Task: estimate the DFT (PBE) result for a sheet of Ga2SeS.
Answer: CBM effective mass 0.19 m₀